Ge dangling bond with O_3 back-bonding and an added H, near the GeO<sub>2</sub>-on-Ge(110) interface, 2.0 Å into the amorphous GeO2 from interface 2 | HSE06 (remark: one site in one model; a lower structure may be missing; its rebonding leaves an atom further out short of a bond; not checked against measurements) | E<sub>b</sub> (>0 bound) vs. interstitial H at 5.6 Å in a-GeO<sub>2</sub>, E<sub>F</sub> = E<sub>CBM</sub>(Ge) 1.60 eV